First-principles data

Nb3Al (Cmcm) by r2SCAN -> mass per unit volume 7.28 g/cc, cohesive energy E_c 5.95 eV atom⁻¹, total density of states (TDOS) at E_F 0.486 per eV per atom [experimental value: Nb3Al (Pm-3n): density = 7.2 g/cm³]